Relaxed structures from a DFT study of these cases:
- C in place of one Ti atom in the top plane of the Ti(0001) surface
- C in place of one Ti atom 2.2 Å below the Ti(0001) surface
- C in place of one Ti atom 4.5 Å below the Ti(0001) surface

They can include metastable forms, forms that only their symmetry keeps from distorting, and reference structures, such as a clean host or a free molecule. Many lattices were held, and may come from another functional. Learned potentials proposed many of the starting structures, and made any amorphous part.

A slab (1 C and 41 Ti atoms), relaxed in rev-vdW-DF2 with the first 14 atoms held:
42
Lattice="7.7096 0 0 -3.8548 6.6767 0 0 0 25" pbc="T T F"
Ti 6.058 0.318 5.5
Ti 1.101 1.272 5.5
Ti 3.855 2.225 5.5
Ti -1.101 3.179 5.5
Ti 1.652 4.133 5.5
Ti 4.405 5.087 5.5
Ti -0.551 6.041 5.5
Ti 4.406 0.636 7.805
Ti -0.551 1.59 7.805
Ti 2.203 2.543 7.805
Ti 4.956 3.497 7.805
Ti 0 4.451 7.805
Ti 2.753 5.405 7.805
Ti -2.203 6.359 7.805
Ti 1.11 1.279 10.131
Ti 3.859 2.213 10.141
Ti -1.097 3.188 10.132
Ti 4.386 5.101 10.141
Ti -0.549 6.037 10.145
Ti 6.048 0.301 10.154
Ti 1.673 4.136 10.158
Ti -0.578 1.574 12.387
Ti 2.196 2.544 12.427
Ti 4.931 3.518 12.402
Ti 0.032 4.449 12.436
Ti -2.203 6.324 12.417
Ti 4.411 0.651 12.459
Ti 2.751 5.417 12.548
Ti 1.082 1.235 14.7
Ti -1.067 3.204 14.692
Ti 6.072 0.341 14.849
Ti 3.882 2.231 14.777
Ti 1.682 4.138 14.845
Ti 4.448 5.083 14.785
Ti -0.52 6.071 14.797
C 1.219 5.716 16.114
Ti -0.507 1.711 16.893
Ti 2.181 2.415 16.921
Ti 4.996 3.346 16.88
Ti -0.129 4.498 17.049
Ti -2.188 6.434 16.96
Ti 4.32 0.593 17.191
